First-principles data

r²SCAN on HSE06 geometries gives Cd on Ga's site next to Zn on Ga's site in wurtzite GaN (P63mc) (charge -1, spin 1/2, about C1 symmetry, nucleus: Ga with 4 N at 1.91 to 1.95 Å, 1.91 Å from the atom with the most spin) (remark: the isotropic part lacks core polarization; in a test radical the isotropic part was over 25% off the all-electron value) a ⁶⁹Ga isotropic hyperfine coupling of -79.7 MHz and a ⁶⁹Ga anisotropic hyperfine parameter b (A∥ = a + 2b) of -1.71 MHz.